Calculated properties

## otherwise clean 1 ML Si/Ge(001)-(2×1), reaction H* + H* → H2(g) (recombinative desorption) at neighbouring atoms of two dimers in one row (Si-H and Si-H), 2.56 nm² surface cell
r²SCAN+rVV10 results
remark: a bare dimer is flat rather than buckled in some state; a state with two lone dangling bonds may have a lower, spin-polarized form
ZPE contribution to the reaction energy, taken to the separated products: -0.16 eV

## bare Ir(111) facet, reaction GaMe3 → GaMe2* + Me* (dissociative adsorption), 1.02 nm² surface cell
r²SCAN+rVV10 results
zero-point correction to ΔE_rxn, from the separated reactants to the product: 0.04 eV

## NiAl(110) with 4.3 Br per nm² on the terrace, etch step *AlBr + *Br → AlBr2(g) (the Al is an adatom, and takes Br from the terrace), 0.92 nm² surface cell
r²SCAN+rVV10 results
remark: the open-shell product is less sure
ΔE_ZPE for the reaction to the separated products: -0.04 eV

## amorphous Si3N4 with 4.3 F and 4.3 NH per nm², etch step (*N)2SiF2 + H2O(g) → (*N)SiF2(OH) + *NH (H2O breaking the Si-N back bond; once the site has reacted with 1 HF), at a site where one Si atom starts bonded to F at 1.58, F at 1.58, N at 1.73, N at 1.74 Å, 1.16 nm² cell
r²SCAN+rVV10 results
remark: its edge-sharing tetrahedra may be unusually reactive; one patch of a glass that a learned potential made; one site of one small amorphous model; the surface is metastable, as it has a lower form
change in zero-point energy from the separated reactants to the product: 0.11 eV

## LaF₃ (0001), ligand transfer F* + Si(CH3)4 → CH3* + SiF(CH3)3, which hands CH3 to a top La atom (originally bonded to 9 F), 1.33 nm² surface cell
r²SCAN+rVV10 results
remark: other bonds change too
ΔZPE of reaction (separated reactants → separated products): -0.04 eV

## hydroxylated (101) surface of α-cristobalite SiO₂, 4.9 OH nm⁻², all single silanols, reaction O-SiMe2(NMe2)* + OH → O-SiMe(NMe2)(CH2)* + H2O (hydrogen abstraction by a radical; following O-H* + SiMe2(NMe2)2 → O-SiMe2(NMe2)* + HNMe2; the grafted Si is bonded to one O of the surface), 1.63 nm² surface cell
r²SCAN+rVV10 results
ΔZPE of reaction (separated reactants → separated products): -0.01 eV

## amorphous Al2SiO5, reaction Si-O + NH3 → Si-NH2 + H-O of one molecule with one Si-O bond, at one 1.61 Å bond picked for a low transition state, with the attacked Si bonded to 4 O, and the leaving O to 1 Si and 1 Al at an angle of 122° to the bond
r²SCAN+rVV10 results
remark: a learned potential made the glass; other bonds change too; the attacked bond doesn't fully break
change in zero-point energy on reaction (from the free molecule and the empty glass): 0.15 eV

## bare α-Al2O3(0001), reaction AlMe3 → AlMe2* + Me* (dissociative adsorption), 1.37 nm² cell
r²SCAN+rVV10 results
remark: the path is probably at a poor site
zero-point correction to the reaction energy (from the separated reactants to the product): 0.07 eV

## otherwise H-passivated Si(001)-2×1 surface, reaction SiH2CH3* + H* → SiH2* + CH4(g) (elimination from an adsorbed fragment; the group's CH3 leaves with the other site's H) at neighbouring atoms of two dimers in one row (Si-SiH2CH3 and Si-H), 2.36 nm² surface cell
r²SCAN+rVV10 results
remark: the path's product lies well above the lowest
ZPE contribution to the reaction energy, taken to the separated products: -0.01 eV

## H-precovered 4H-SiC(0001̄) surface with bilayer steps, bare only where the reaction needs open sites, reaction C2H4(g) → C2H4* (addition to dangling bonds; one C atom bonds to the bare site) at a bare Si atom at a step's edge, next to an H-covered Si atom, in-plane cell area 2.62 nm²
r²SCAN+rVV10 results
zero-point correction to ΔE_rxn, from the separated reactants to the product: 0.02 eV

## clean Si(001)-2×1, with one P atom just under the site, reaction BH3(g) → BH2* + H* (dissociative adsorption) at the two atoms of one dimer (bare Si and bare Si), 2.36 nm² cell
r²SCAN+rVV10 results
zero-point correction to ΔE_rxn, from the separated reactants to the product: 0.08 eV

## bare WC(0001), ending in W, etch step HCl(g) → Cl (on 3 W) + H (on 3 W) (HCl breaking its H-Cl bond), 0.88 nm² cell
r²SCAN+rVV10 results
change in zero-point energy from the separated reactants to the product: 0.04 eV

## otherwise H-terminated diamond (111) surface, reaction C2H4(g) → C2H4* (addition to dangling bonds; one C atom bonds to each site) at two neighbouring top atoms (bare C and bare C), 0.88 nm² surface cell
r²SCAN+rVV10 results
remark: a structure isn't fully relaxed; its electronic state is in doubt
zero-point correction to ΔE_rxn, from the separated reactants to the product: 0.24 eV

## Ru(0001) with 1.0 F per nm² on its terrace, etch step *RuOF2 + *F → RuOF3(g) (the Ru is an adatom, and takes F from the terrace), 1.01 nm² cell
r²SCAN+rVV10 results
remark: the open-shell product is less sure
ΔE_ZPE for the reaction to the separated products: -0.02 eV

## bare GaAs(001)-β2(2×4), reaction H2S(g) → SH* + H* (dissociative adsorption) at the two atoms of one dimer (bare As and bare As), top-layer dimer, 2.55 nm² cell
r²SCAN+rVV10 results
zero-point correction to ΔE_rxn, from the separated reactants to the product: 0.05 eV

## adsorbate-free anatase TiO₂(101), etch step *TiBr + HBr(g) → *TiBr-Br + H (on 1 O) (HBr splitting its H-Br bond; once the site has reacted with 1 HBr), 1.16 nm² surface cell
r²SCAN+rVV10 results
remark: other bonds change too; the product isn't quite the equation's
zero-point vibrational energy (ZPVE) contribution to the reaction energy from isolated reactants to product: 0.14 eV

## Re(0001) with 5.7 Cl per nm² on its terrace, etch step *ReCl4 + *Cl → ReCl5(g) (the Re is an adatom, and takes Cl from the terrace), 1.05 nm² cell
r²SCAN+rVV10 results
remark: the open-shell product is less sure
ΔE_ZPE for the reaction to the separated products: -0.03 eV

## Mo(110) at a terrace loading of 0.9 Cl/nm², etch step *MoOCl2 + *Cl → MoOCl3(g) (the Mo is an adatom, and takes Cl from the terrace), 1.12 nm² surface cell
r²SCAN+rVV10 results
remark: the open-shell product is less sure
ΔE_ZPE for the reaction to the separated products: -0.01 eV

## W(110) at a terrace loading of 0.9 Cl/nm², etch step *WCl5 + *Cl → WCl6(g) (the W is an adatom, and takes Cl from the terrace), 1.13 nm² surface cell
r²SCAN+rVV10 results
remark: the initial surface has a lower form
ΔE_ZPE for the reaction to the separated products: 0.00 eV

## uncovered Rh(111) surface, etch step XeF2(g) → F (on 3 Rh) + XeF (on 1 Rh) (XeF2 breaking its Xe-F bond), 0.99 nm² surface cell
r²SCAN+rVV10 results
remark: r2SCAN+rVV10's magnetism here may be an artefact
change in zero-point energy from the separated reactants to the product: -0.01 eV

## H-passivated Ge(111), reaction H(g) + H* → H2(g) (abstraction by a radical) at a surface Ge atom, 1.25 nm² surface cell
r²SCAN+rVV10 results
ΔZPE of reaction (separated reactants → separated products): 0.07 eV

## clean (001)-oriented slab of monoclinic HfO₂, etch step HBr(g) → Br (on 2 Hf) + H (on 1 O) (HBr splitting its H-Br bond, starting over Hf and O), 1.06 nm² surface cell
r²SCAN+rVV10 results
remark: the surface is metastable, as it has a lower form
change in zero-point energy from the separated reactants to the product: 0.15 eV

## Nb(110) with 0.8 F per nm² on its terrace, etch step *NbF2 + *F → NbF3(g) (the Nb is an adatom, and takes F from the terrace), 1.23 nm² cell
r²SCAN+rVV10 results
remark: the open-shell product is less sure
ΔE_ZPE for the reaction to the separated products: -0.07 eV

## otherwise clean Si(001)-2×1, with one Sb atom in the nearest like top site that isn't bonded to the site, reaction Cl* + H* → HCl(g) (recombinative desorption) at the two atoms of one dimer (Si-Cl and Si-H), 2.36 nm² cell
r²SCAN+rVV10 results
ZPE contribution to the reaction energy, taken to the separated products: -0.08 eV